[DFT-r2SCAN] Ni₂Pd₂TiZrHfAs₄ (space group Pm, #6): energy of mixing from Zr2TiPd2Ni2As4 and Hf2TiPd2Ni2As4 in the Pm structure = 0.628 meV/atom